DFT results

crystal & symmetry & system & functional & volume per atom [Å^3/atom] \\
\hline
Cd1 Pb6 Se7 & #139 & biaxial ε$_{∥}$ = +1%, (110) plane & PBEsol & 28 \\
Ag1 Au1 C2 Ir2 Lu4 & #139 & - & r2SCAN & 18 \\
C4 Hf1 Si1 Ti2 & #156 & - & PET-OMat-S (machine-learned potential) & 13 \\
Co2 Fe1 Ru1 Sc2 Zr2 & #107 & biaxial ε$_{∥}$ = -1.2%, (001) plane & PBEsol & 15 \\